CuO (P42/mmc), (101) surface, 10.3 Å film by WC => work function Φ 5.67 eV; vs measured: CuO (tenorite, C2/c): work function 5.3 eV
Sn2Pb2SeS3 (#139) by DFT (PBE) (remark: doubtful: it includes the strain energy of another functional's geometry) => heat of formation -0.46 eV atom⁻¹
body-centered cubic potassium(0 0 1) surface, d_slab = 7.8 Å by r2SCAN meta-GGA (remark: doubtful: it includes the strain energy of another functional's geometry) => γ_surf 0.12 J m-2; vs measured: K (bcc, Im-3m): mean surface energy 0.149 J/m²
ZnIn2Se4 (I-4), neutral Zn vacancy, under -1% of biaxial strain in the (001) plane, 35-atom cell by DFT (PBEsol) (remark: doubtful) => M_tot per cell 0.250 μ_B, largest on-site spin moment 0.032 μ_B